Simulation summary

Cd1 F6 Zr1 (space group Fm-3m) by DFT-PBE -> E_f -3.2 eV/atom
double perovskite Ca2MnReO6 (space group P21/c) by DFT-r2SCAN -> E_f -2.5 eV/atom
Fe1 Ga2 (space group I-42d) by DFT-r2SCAN -> E_f 0.0 eV/atom
Ge2 Hf1 O6 (space group P-31m) by DFT-PBE -> E_f -2.2 eV/atom
Cr1 P4 (space group C2/c) by r²SCAN+rVV10 -> E_f -0.3 eV/atom
Na4 Pd9 Sn3 (space group Pm-3m) by DFT-r2SCAN -> E_f -0.3 eV/atom
Fe3 Ga1 Mn6 (space group I41md) by DFT-r2SCAN -> E_f 0.0 eV/atom
As1 Rb3 (space group Fm-3m) by r²SCAN+rVV10 -> E_f -0.4 eV/atom
NiAs-type ScTe (space group P63/mmc) by DFT-PBE -> E_f -1.2 eV/atom
VI3 (space group P63/mcm) by r²SCAN+U+rVV10 -> E_f -0.6 eV/atom; vs expt.: VI3 (phase not stated): formation enthalpy = -64.7 kcal/mol (298 K)
wurtz-stannite AgCd2GaS4 by HSEsol -> E_f -0.7 eV/atom
CaNi2P2 (space group I4/mmm) by DFT-r2SCAN -> E_f -0.9 eV/atom
As3 Hf2 Li2 (space group R-3m) by DFT-r2SCAN -> E_f -1.0 eV/atom
BiGaO3 (space group P4mm) by DFT-r2SCAN -> E_f -1.7 eV/atom
Li1 Sb1 Sr1 (space group Pnma) by DFT-r2SCAN -> E_f -1.1 eV/atom
As1 K1 Sr1 (space group P4/nmm) by r²SCAN+rVV10 -> E_f -1.0 eV/atom
Cl2 H8 Mn1 N4 (space group C2/m) by r²SCAN+rVV10 -> E_f -0.5 eV/atom
F2 O3 Si2 (space group I213) by DFT-r2SCAN -> E_f -3.1 eV/atom
CsIO3 (space group Pmn21) by DFT-r2SCAN -> E_f -1.0 eV/atom; vs expt.: CsIO3 (phase not stated): formation enthalpy = -526.3 kJ/mol (298 K)
Li1 S2 Ti1 (space group Fd-3m) by DFT-PBE -> E_f -1.4 eV/atom
Cl3 Li1 Pb1 (space group Ia-3) by r²SCAN+rVV10 -> E_f -1.7 eV/atom
Al2 Be1 O6 Ti1 (space group P-1) by DFT-r2SCAN -> E_f -3.2 eV/atom
GdYN2 (space group R-3m) by DFT-r2SCAN -> E_f -1.9 eV/atom
Au1 Be1 Cs1 S2 (space group Fmmm) by HSEsol -> E_f -1.0 eV/atom
Ba2 O9 Si3 Sr1 (space group P63/m) by DFT-r2SCAN -> E_f -3.2 eV/atom
Hg1 Se2 Tl2 (space group C2/m) by r²SCAN+rVV10 -> E_f -0.3 eV/atom
Tl2Mn(SeO3)2 (space group R-3m) by DFT-r2SCAN -> E_f -1.1 eV/atom
Ni1 S4 Ta5 (space group Aem2) by DFT-r2SCAN -> E_f -0.7 eV/atom
Co1 Nb2 S4 (space group Pc) by r²SCAN+rVV10 -> E_f -1.1 eV/atom
B2 Li1 O6 Sb1 (space group R-3c) by DFT-r2SCAN -> E_f -2.2 eV/atom
elpasolite Rb2NaAlF6 (space group Fm-3m) by r²SCAN+rVV10 -> E_f -3.5 eV/atom
Gd1 Ir3 (space group P63/mmc) by DFT-r2SCAN -> E_f -0.6 eV/atom